Q: What does r2SCAN+U shifted to the HSE06 gap give for K2PbCoO4 (space group I-4)?
A: The refractive index at 589 nm (across c) is 2.51 and the refractive index at 589 nm (along c) is 2.09.

Q: What does r2SCAN shifted to the HSE06 gap give for AgAlSeS (space group Cc, monoclinic)?
A: The refractive index at 589 nm (at 17° from c) is 2.42, the refractive index at 589 nm (along b) is 2.49 and the refractive index at 589 nm (at 20° from a) is 2.50.